DFT results

Within transition-state theory on HSE06-D3(BJ)//r2SCAN+rVV10, the reaction MoF6 → MoF5* + F* at a full inhibitor layer of (dimethylamino)trimethylsilane (bound by SiMe3(NMe2) + H* → SiC3H9* + C2H7N; 2.8 per nm²), less one molecule per cell, on a-SiO2 with a surface OH coverage of 4.1 per nm² (1.45 nm² cell, gas at 10 Pa) (remark: not checked against measurements; an unconfirmed saddle; one patch of a glass that a learned potential made; the slab has a lower form; with estimated vibrations) is found to have a log10 of the first-order rate constant for reaction of the adsorbed species, in s⁻¹, at 400 °C of 6.0.